First-principles data

Crystal  Space group  Theory  Result
NbNiP2  Pnma  r2SCAN meta-GGA  average Bader charge of Nb 1.38 e; average Bader charge of Ni 0.10 e; average Bader charge of P -0.74 e
Co8FeZr3  R3m  r2SCAN meta-GGA  average Bader charge of Zr 1.46 e; average Bader charge of Fe 0.14 e; average Bader charge of Co -0.57 e
Hf6RuRh5  Cmmm  r2SCAN meta-GGA  average Bader charge of Hf 1.60 e; average Bader charge of Ru -1.61 e; average Bader charge of Rh -1.60 e
Ag10CaY  Pmmm  r2SCAN meta-GGA  average Bader charge of Ca 1.46 e; average Bader charge of Y 1.77 e; average Bader charge of Ag -0.32 e
C2K2O4  Pbam  r2SCAN meta-GGA  average Bader charge of K 0.88 e; average Bader charge of C 1.72 e; average Bader charge of O -1.30 e
AgBr6Fr2Sb  Fm-3m  r2SCAN+rVV10  average Bader charge of Fr 0.87 e; average Bader charge of Ag 0.55 e; average Bader charge of Sb 1.39 e; average Bader charge of Br -0.61 e
calcium zincate (CaZn2(OH)6·2H2O)  -  r2SCAN meta-GGA  average Bader charge of Ca 1.65 e; average Bader charge of Zn 1.32 e; average Bader charge of O -1.30 e; average Bader charge of H 0.61 e
AsBiMnO5  P-1  r2SCAN+U  average Bader charge of Bi 1.96 e; average Bader charge of Mn 1.59 e; average Bader charge of As 2.81 e; average Bader charge of O -1.27 e
S4Yb2Zn  Pnma  r2SCAN meta-GGA  average Bader charge of Yb 1.89 e; average Bader charge of Zn 0.95 e; average Bader charge of S -1.18 e
H9Li5Pt2  I4/mcm  r2SCAN meta-GGA  average Bader charge of Li 0.89 e; average Bader charge of Pt -0.60 e; average Bader charge of H -0.36 e
Y2Au4ZnAl3  P-4m2  r2SCAN meta-GGA  average Bader charge of Y 1.79 e; average Bader charge of Au -2.21 e; average Bader charge of Zn 0.21 e; average Bader charge of Al 1.68 e
Bi2MgRh  P-3m1  r2SCAN meta-GGA  average Bader charge of Mg 1.53 e; average Bader charge of Rh -0.93 e; average Bader charge of Bi -0.30 e
C16H18Br2Sn  P21  r2SCAN+rVV10  average Bader charge of Sn 1.62 e; average Bader charge of C -0.08 e; average Bader charge of H 0.04 e; average Bader charge of Br -0.54 e
AgGa2Rh4Zn  P4/mmm  r2SCAN meta-GGA  average Bader charge of Rh -0.44 e; average Bader charge of Ag 0.03 e; average Bader charge of Zn 0.51 e; average Bader charge of Ga 0.62 e
Au2Hf3NiZn3  P-62m  r2SCAN meta-GGA  average Bader charge of Hf 1.74 e; average Bader charge of Ni -0.98 e; average Bader charge of Au -1.92 e; average Bader charge of Zn -0.13 e
BiMoO6Pa  P-31c  r2SCAN meta-GGA  average Bader charge of Bi 2.03 e; average Bader charge of Pa 2.91 e; average Bader charge of Mo 2.30 e; average Bader charge of O -1.21 e